Computed values

At the HSE06 level, ordered Sn₀.₁₂₅Ge₀.₂₅Si₀.₆₂₅ (space group I4̄2m) shows a volume per atom of 22.3 Å³/atom.
According to PBEsol, TlTaF6 (space group R-3) has a lattice constant a of 6.649 Å, a c-axis lattice parameter of 16.29 Å, a volumetric mass density of 3.987 g cm⁻³ and a mean nearest-neighbour (NN) spacing of 2.020 Å.